DFT results

polar orthorhombic (Pca21) Hf0.5Zr0.5O2 with Al on 9.38% of the cation sites and V on 9.38% of the cation sites, stress-free, one quasi-random Hf13Zr13Al3V3O64 cell, single domain, axis 1 the long one and 3 along the polarization as counted from fluorite / GGA-PBEsol (remark: not checked against measurements; functionals disagree widely) / piezoelectric coefficient d33 1.3 pm/V / effective thin-film piezoelectric constant d33,f, clamped in plane, along c -1.18 pm/V
polar orthorhombic HfO2 (space group Pca2_1) with compensating V_O on 1.56% of O sites and Y on 6.25% of cation sites, the dopants filling adjacent cation planes normal to the b axis in turn, stress-free, Hf30Y2O63 cell, single domain, axis 1 the long one and 3 along the polarization as counted from fluorite / HSE (remark: not checked against measurements) / piezoelectric coefficient d33 -2.0 pm/V / piezoelectric coefficient d31 -3.9 pm/V / piezoelectric coefficient d32 -1.8 pm/V / piezoelectric coefficient d15 -4.0 pm/V / piezoelectric coefficient d24 5.3 pm/V / effective thin-film piezoelectric constant d33,f, clamped in plane, along c -3.56 pm/V
polar orthorhombic (Pca21) HfO2 with Y on 6.25% of the cation sites and W on 3.12% of the cation sites, stress-free, one quasi-random Hf29Y2WO64 cell, single domain, axis 1 the long one and 3 along the polarization as counted from fluorite / r²SCAN (remark: not checked against measurements) / piezoelectric coefficient d33 -1.7 pm/V / piezoelectric coefficient d31 -4.7 pm/V / piezoelectric coefficient d32 -1.8 pm/V / piezoelectric coefficient d15 -3.5 pm/V / piezoelectric coefficient d24 6.8 pm/V / effective thin-film piezoelectric constant d33,f, clamped in plane, along c -3.46 pm/V
wurtzite-type GaN with strontium substituted on 8.33% and zirconium on 8.33% of the cation sites, stress-free, one quasi-random Ga40Sr4Zr4N48 cell, single domain / r²SCAN (remark: the same calculation in r2SCAN+rVV10 missed its lab check) / piezoelectric coefficient d33 4.4 pm/V / piezoelectric coefficient d31 -2.1 pm/V / piezoelectric coefficient d15 -4.1 pm/V / effective thin-film piezoelectric constant d33,f, clamped in plane, along c 2.94 pm/V
polar orthorhombic (Pca21) Hf0.5Zr0.5O2 with Sr on 3.12% of the cation sites, compensating vacancies on 1.56% of the O sites and uncompensated vacancies on 3.12% of the O sites, stress-free, one quasi-random Zr16Hf15SrO61 cell, single domain, axis 1 the long one and 3 along the polarization as counted from fluorite / GGA-PBEsol (remark: not checked against measurements) / piezoelectric coefficient d33 -2.5 pm/V / piezoelectric coefficient d31 -0.9 pm/V / piezoelectric coefficient d32 -2.3 pm/V / piezoelectric coefficient d15 0.7 pm/V / piezoelectric coefficient d24 10.0 pm/V / effective thin-film piezoelectric constant d33,f, clamped in plane, along c -3.63 pm/V
wurtzite Zn0.67Mg0.33O doped with Ga (4.17% of cation sites), charge-compensated by cation vacancies (2.08% of cation sites), stress-free, one quasi-random Zn29Mg16Ga2O48 cell, single domain / r²SCAN+rVV10 (remark: this method missed its lab check) / piezoelectric coefficient d33 17.4 pm/V / piezoelectric coefficient d31 -7.8 pm/V / piezoelectric coefficient d15 -11.1 pm/V / effective thin-film piezoelectric constant d33,f, clamped in plane, along c 8.50 pm/V
ZrO2:(Sc,W) in the polar Pca2₁ phase, on 6.25% and 3.12% of cation sites respectively, stress-free, one quasi-random Zr29Sc2WO64 cell, single domain, axis 1 the long one and 3 along the polarization as counted from fluorite / DFT-LDA (remark: not checked against measurements) / piezoelectric coefficient d33 -3.5 pm/V / piezoelectric coefficient d31 -1.5 pm/V / piezoelectric coefficient d32 -2.8 pm/V / piezoelectric coefficient d15 -2.5 pm/V / piezoelectric coefficient d24 9.0 pm/V / effective thin-film piezoelectric constant d33,f, clamped in plane, along c -4.95 pm/V
ZrO2:(Mg,W) in the polar Pca2₁ phase, on 6.25% and 6.25% of cation sites respectively, stress-free, one quasi-random Zr28Mg2W2O64 cell, single domain, axis 1 the long one and 3 along the polarization as counted from fluorite / HSE (remark: not checked against measurements) / piezoelectric coefficient d33 -2.6 pm/V / piezoelectric coefficient d31 -11.5 pm/V / piezoelectric coefficient d32 -2.2 pm/V / piezoelectric coefficient d15 -7.8 pm/V / piezoelectric coefficient d24 6.9 pm/V / effective thin-film piezoelectric constant d33,f, clamped in plane, along c -5.16 pm/V
polar orthorhombic (Pca21) HfO2 with Eu on 18.8% of the cation sites and compensating vacancies on 4.69% of the O sites, stress-free, one quasi-random Hf26Eu6O61 cell, single domain, axis 1 the long one and 3 along the polarization as counted from fluorite / r²SCAN+rVV10 (remark: not checked against measurements; the polar phase is strongly distorted; a more distorted form of the stress-free polar phase is lower; functionals disagree widely) / piezoelectric coefficient d33 -5.4 pm/V / effective thin-film piezoelectric constant d33,f, clamped in plane, along c -4.23 pm/V
Pca2₁ Hf0.25Zr0.75O2 with 6.25% Al on cation sites, compensated by vacancies on 1.56% of O sites, stress-free, one quasi-random Zr23Hf7Al2O63 cell, single domain, axis 1 the long one and 3 along the polarization as counted from fluorite / DFT-LDA (remark: not checked against measurements; functionals disagree widely) / piezoelectric coefficient d33 -3.7 pm/V / effective thin-film piezoelectric constant d33,f, clamped in plane, along c -5.53 pm/V
HfO2:(Al,W) in the polar Pca2₁ phase, on 6.25% and 3.12% of cation sites respectively, stress-free, one quasi-random Hf29Al2WO64 cell, single domain, axis 1 the long one and 3 along the polarization as counted from fluorite / r²SCAN+rVV10 (remark: not checked against measurements; uncertain, as one strain is very soft) / piezoelectric coefficient d33 -2.2 pm/V / piezoelectric coefficient d31 -6.4 pm/V / piezoelectric coefficient d32 -1.8 pm/V / piezoelectric coefficient d15 -5.4 pm/V / piezoelectric coefficient d24 7.4 pm/V
ZrO2 (orthorhombic, Pca21, polar) with 1.56% of the anions replaced by N and 1.56% by Cl, stress-free, Zr32O62NCl cell, single domain, axis 1 the long one and 3 along the polarization as counted from fluorite / GGA-PBEsol (remark: not checked against measurements) / piezoelectric coefficient d33 -2.5 pm/V / piezoelectric coefficient d31 -2.5 pm/V / piezoelectric coefficient d32 -3.2 pm/V / piezoelectric coefficient d15 -3.4 pm/V / piezoelectric coefficient d24 9.5 pm/V / effective thin-film piezoelectric constant d33,f, clamped in plane, along c -4.33 pm/V